Task: estimate the rev-vdW-DF2 result for Hf(NH)Br(a) → HfBr(a) + NH(a), HfN(100), Hf/N termination.
Answer: Hf-N distance in the transition state (breaking bond) 3.72 Å, magnitude of the transition state's imaginary frequency (rigid slab) 419 cm-1, net Bader charge on the adsorbate in the transition state -1.14 e and zero-point correction to the forward barrier -0.04 eV